Formula, Space group, Theory, Calculated Eg [eV]
NiTlF6, No. 148, rMS-RPBEl, 0.00